DFT results

TbHoO$_2$Br$_2$ in P4mm
functional: r2SCAN+rVV10
electron effective mass: 0.58 electron masses

Li$_5$SbO$_4$ in P2$_1$/m
functional: DFT (r2SCAN)
hole mass (at 14° from a): 1.0 m_e
hole mass (at 14° from the normal to the ab plane): 6.8 m_e
hole mass (along b): 6.9 m_e